| compound | system | functional | remark | lg(r_net / s⁻¹) per site, competing pathways excluded, T = 150 °C | lg(r_net / s⁻¹) per site, competing pathways excluded, T = 250 °C | lg(r_net / s⁻¹) per site, competing pathways excluded, T = 350 °C | lg(r_net / s⁻¹) per site, competing pathways excluded, T = 450 °C |
|---|---|---|---|---|---|---|---|
| amorphous HfO2 with 6.7 OH per nm² | reaction CoCp(CO)2 → Co(C5H5)(CO)* + CO (CoCp(CO)2 = dicarbonyl(cyclopentadienyl)cobalt), 1.19 nm² cell, gas at 10 Pa | transition-state theory on ωB97M-V//r2SCAN+rVV10 | r2SCAN+rVV10 missed its lab check on sticking probabilities; a higher saddle may lie on the way; one patch of a glass that a learned potential made; other bonds change too; the saddle may be that of another motion | -3.6 | -3.1 | -2.7 | -2.4 |